DFT results

We ran ωB97X-D3(BJ) on gaseous Mn(OH)2 (name: dihydroxomanganese) and found that its zero-point vibrational energy is 0.657 eV, its lowest vibrational frequency in the harmonic approximation is 113 cm-1 and its highest ν_harm is 3976 cm-1.

We ran DFT-r2SCAN on Zr3Pd4 (R-3) (r2SCAN structure) and found that its areal ballistic conductance for transport normal to the (0001) plane is 0.437 ×10¹⁵ S/m², its areal ballistic conductance for transport normal to the (10-10) plane is 0.306 ×10¹⁵ S/m², its areal ballistic conductance for transport normal to the (11-20) plane is 0.304 ×10¹⁵ S/m² and its areal ballistic conductance for transport normal to the (10-11) plane is 0.416 ×10¹⁵ S/m².

When an O atom (bonded to 3 Al at 1.77 to 1.84 Å; 3.3 Å into the amorphous Al2O3 from the interface at the N face (000-1) of GaN) in a stack of Al2O3 on GaN(0001) is calculated with HSE06 ΔSCF (remark: atoms' shifts narrowly missed their lab check; one small model of the interface; the glass has partly ordered), the EB − ⟨EB⟩ for O 1s (average taken inside the amorphous Al2O3) is -0.37 eV.

When a C atom (bonded to H, C and S, and to Si of the surface; one of 2 alike) of intact adsorbed thiophene on clean C54-TiSi2(001) (at a coverage of 0.64/nm²) is calculated with r2SCAN on r2SCAN+rVV10 geometries (remark: the thin slab distorts; the surface is metastable, as it has a lower form), the Bader charge on C in the ground state is -0.61 e, the Bader charge of C with the core hole (hole charge included) is -1.28 e and the adsorbate Bader electron gain in the core-hole state (overstates charge transfer) is 0.69.

We ran LAK on r2SCAN geometries on an H atom (neighbours Ga at 1.73 Å (which has 3 O), Zn at 1.84 Å (3 O); nearest O at 2.63 and 2.65 Å) at an O vacancy holding one H (charge 0; as H on metal; the missing O was bonded to 2 Ga and 2 Zn; nearest metals Ga at 1.6 Å, Ga at 1.7 Å, Zn at 2.1 Å, Zn at 2.4 Å and Zn at 2.9 Å) in amorphous gallium zinc oxide with an atomic Ga:Zn ratio of 1:1 (remark: not checked against measurements; a learned potential made the glass; this form is never the stable one in HSE06) and found that its isotropic ¹H HFCC is 250 MHz, its principal value of A(¹H) with the smallest magnitude is 247 MHz, its ¹H A-tensor principal value (middle by absolute value) is 250 MHz and its ¹H A-tensor principal value (largest by absolute value) is 254 MHz.

When the second transition state in the aqueous oxidation of the Si-Si bond of SiF3-SiH3 (a cluster model of silicon) by H2O2 (3 further explicit waters, etchant at 1 mol/L, multistep oxidation; at this point: H transfer) is calculated with ωB97M-V/SMD//B3LYP-D4, the Si(central)–Si(leaving) Wiberg index is 0.90, the IAO-derived charge of the silicon center is 1.64 e and the partial charge on the leaving silicon from intrinsic atomic orbital analysis is 0.31 e.

When the gas-phase dissociative electron attachment e⁻ + TiF(NMe2) → TiF + NMe2⁻ is calculated with CCSD(T)//ωB97X-D3(BJ) (remark: not checked against measurements), the thermochemical onset at 0 K is 3.28 eV.

When an O atom (bonded to 4 In; 3.91 Å from the defect) at interstitial H (charge +1; as a hydroxyl; nearest metals Ga at 2.5 Å, In at 2.7 Å, Ga at 2.9 Å, Ga at 3.2 Å and In at 3.2 Å) in amorphous In-Ga oxide (In:Ga = 3:1) is calculated with DFT-r2SCAN (remark: such values missed their lab check; a learned potential made the glass), the C_Q(¹⁷O) is 2.91 MHz and the EFG asymmetry parameter η is 0.75.

We ran rev-vdW-DF2 on the reaction Ti(CH3C(CH2)CH3)I3* → TiI3* + CH3C(CH2)CH3* on Al-terminated Al3Ti(110) (remark: this method puts whole depositions too far uphill) and found that its ΔE of reaction with adsorbates at infinite separation is -0.16 eV.

When NbNiGe (Pnma, no. 62) (r2SCAN cell and atomic positions, with c > a > b) is calculated with DFT-PBEsol, the areal ballistic conductance for transport normal to the (001) plane is 0.358 ×10¹⁵ S/m², the areal ballistic conductance for transport normal to the (100) plane is 0.492 ×10¹⁵ S/m², the areal ballistic conductance for transport normal to the (010) plane is 0.304 ×10¹⁵ S/m², the areal ballistic conductance for transport normal to the (110) plane is 0.349 ×10¹⁵ S/m², the areal ballistic conductance for transport normal to the (101) plane is 0.447 ×10¹⁵ S/m² and the areal ballistic conductance for transport normal to the (011) plane is 0.332 ×10¹⁵ S/m².

When the reaction Ge-O + HF → Ge-F + H-O of one molecule with one Ge-O bond in vitreous GeO2 (one bond selected for low E_product, r = 1.77 Å, θ(Ge–O–Ge) = 114°, nearest neighbors of attacked Ge: 4 O, of leaving O: 2 Ge) is calculated with r2SCAN+rVV10 (remark: a learned potential made the glass), the zero-point correction ΔE_ZPE for the intact molecule adjacent to the bond before reaction (vs. isolated molecule and pristine glass) is 0.05 eV, the ZPE(TS) − ZPE(free gas) − ZPE(empty glass) is 0.01 eV and the zero-point energy correction to the reaction energy (relative to the free gas and the empty glass) is 0.11 eV.

We ran ωB97M-V/SMD//B3LYP-D4 on the aqueous cleavage of the Mo-O bond of MoO2(OH)-OMoO2OH (a cluster model of MoO3) by NH2OH (by its O) (3 further explicit waters, etchant at 1 mol/L, a path on which the metal first binds the new group) (remark: this method missed its lab check; the change with temperature is unreliable; rough, as its top isn't a saddle; the metal has fewer neighbors than in many solids, so may react far more easily than its film; the metal may hold too few waters; ωB97M-V's barriers on metals are below measured ones; forms with a further bridge, which can be much lower, were left out) and found that its Gibbs energy of activation at 80 °C taken as the largest increase from the reactants or any preceding minimum is 43.5 kJ/mol and its log10(k_Eyring/s⁻¹) per bond at 80 °C with 1 mol/L etchant is 6.4.

When the reaction Si-H* + Ru(EtCp)(dmpd) → Si-Ru(EtCp)* + Hdmpd (Ru(EtCp)(dmpd) = (2,4-dimethylpentadienyl)(ethylcyclopentadienyl)ruthenium) on H-terminated Si(100)-(2×1), one H per surface dimer atom (at a gas pressure of 10 Pa, in a 1.18 nm² simulation cell) is calculated with transition-state theory on optB88-vdW//r2SCAN+rVV10 (remark: r2SCAN+rVV10 missed its lab check on sticking probabilities; crowded by its periodic images), the Arrhenius activation energy for reaction from the adsorbed state (250 °C) is 1.45 eV, the base-10 logarithm of the unimolecular rate constant from the adsorbed state in s⁻¹ at 250 °C is -0.7, the log10(k_rev/s⁻¹) at 250 °C is 1.5 and the log10 of the reactive sticking coefficient at 250 °C is -11.1.

When CH3N(CH3)CHCHN(CH3)CH3 adsorbed on Ni-terminated δ-Ni2Si(100) (axes b < a < c) is calculated with rev-vdW-DF2, the ΔZPE_ads is 0.03 eV, the adsorbate net charge from Bader charge analysis is 0.07 e, the work-function difference between the surface with and without the adsorbate, one adsorbate per 1.05 nm² is -1.49 eV and the harmonic ν_max of the adsorbate is 3079 cm-1.

We ran HSE06 at r2SCAN's lattice on B on Al's site next to Be on Al's site in wurtzite AlN (P63mc) (charge -1, C1 symmetry) and found that its average distance between the defect B atom and 2 neighboring N atoms is 1.643 Å and its average distance between the defect Be atom and 2 neighboring N atoms is 1.794 Å.

When the Zr_i defect in monoclinic ZrO2 (charge -1, spin 1/2, about C1 symmetry, nucleus: O with 4 Zr at 2.10 to 2.30 Å, 2.21 Å from the atom with the most spin) is calculated with PBEsol on HSE06 geometries, the ¹⁷O A_iso is -9.21 MHz, the anisotropic ¹⁷O hyperfine coupling constant b (A∥ = a + 2b) is -3.59 MHz, the ¹⁷O quadrupole coupling constant is -0.88 MHz and the Voronoi spin population of the atom is 0.047 electrons.

We ran DFT-HSE06 on ZrSn2 (Fddd, no. 70) (relaxed using the r2SCAN functional, a the shortest axis and c the longest) and found that its ρ₀λ product along a (constant mean free path approximation) is 16.5 ×10⁻¹⁶ Ω m², its resistivity–mean free path product for transport along b, constant-λ approximation is 19.0 ×10⁻¹⁶ Ω m², its ρ₀λ product along c (constant mean free path approximation) is 19.7 ×10⁻¹⁶ Ω m² and its resistivity-mean free path product ρλ in the constant-λ approximation (from the orientationally averaged conductivity) is 18.3 ×10⁻¹⁶ Ω m².

When the gas-phase reaction AlMe2Et → AlHMe2 + C2H4 is calculated with r2SCAN-D4//PBE0-D3(BJ) (remark: the same calculation in ωB97M-V missed its lab check; the saddle lies below the separated products), the single-step barrier height in enthalpy at 298 K is 111.1 kJ/mol.

When an O atom (of a hydroxyl; neighbours Zn at 1.92 Å (which has 3 O), Zn at 2.15 Å (5 O), In at 2.18 Å (7 O); H at 0.989 Å; 0.99 Å from the defect) at interstitial H (charge -1; as a hydroxyl; nearest metals Zn at 2.5 Å, Zn at 2.6 Å, In at 2.6 Å, In at 2.8 Å and Ga at 2.9 Å) in amorphous-phase InGaZnO4 is calculated with LAK ΔSCF on r2SCAN geometries (remark: a learned potential made the glass; metals trap two of the electrons, and in HSE06 such forms are almost never as stable as charge +1; includes a lasting rearrangement of the glass; without the cell's charged background, about 0.2 eV higher per unit of positive charge), the core-electron binding energy shift ΔCEBE of O 1s from the O mean in the defect-free film is 0.74 eV.

When F⁻-induced Ge–Si bond scission in the SiGe model cluster Ge(SiH3)3-SiH3 in water (adduct-free direct pathway, 1 M etchant, 3 added explicit waters) is calculated with ωB97M-V/SMD//B3LYP-D4 (remark: this method missed its lab check; ωB97M-V's barriers for Ge and SiGe are far above those from measured etch rates), the ΔG‡ component at 25 °C from the electronic energy in vacuum is 62.2 kJ/mol, the contribution of implicit solvation to the free energy of activation at 25 °C is 74.0 kJ/mol, the zero-point energy contribution to the Gibbs free energy of activation at 25 °C is -9.7 kJ/mol, the thermal enthalpy correction to ΔG‡ (excluding ZPE) at 25 °C is 0.5 kJ/mol and the entropic contribution (−TΔS‡) to the Gibbs free energy of activation at 25 °C is 55.4 kJ/mol.

We ran ωB97X-D3(BJ) on the SiH2N(CH3)2 + H2O abstraction channel of the gas-phase SiH3N(CH3)2 + OH reaction and found that its r(O–H) for the bond formed in the second product is 0.96 Å, its O–H Mayer bond order in the second product (new bond) is 1.00 and its O Hirshfeld charge (product 2) is -0.33 e.

We ran DFT-r2SCAN on the v_Hf defect in hafnon (HfSiO4) (charge -4, atom: O with 1 Si at 1.58 Å and 1 Hf at 2.05 Å, 2.2 Å from the defect) and found that its ground-state Bader charge of O is -1.44 e and its defect-induced change in the Bader charge on oxygen is 0.04 e.

When Mn at the Mo(110)/TiN(111) coincidence interface with Ti-terminated TiN (solute occupying the most open Mo site, one per 0.98 nm², surface cells matched 14:13, rotated by 0.8°, TiN strained 0.2% and -2.7%) is calculated with DFT-r2SCAN (remark: not checked against measurements; an idealized interface, with no sites tried inside the TiN), the solute segregation energy, referenced to a substitutional site in bulk Mo (negative values favour segregation) is -0.01 eV.

We ran harmonic transition-state theory on optB88-vdW//rev-vdW-DF2 on CH2(ads) → CH(ads) + H(ads) on Si-terminated tetragonal MoSi2(112) (remark: the same calculation in rev-vdW-DF2 missed its lab check on barriers) and found that its decadic logarithm of the forward rate coefficient in s⁻¹ at 200 °C is 6.1, its decadic logarithm of the forward rate coefficient in s⁻¹ at 300 °C is 7.3 and its decadic logarithm of the forward rate coefficient in s⁻¹ at 400 °C is 8.2.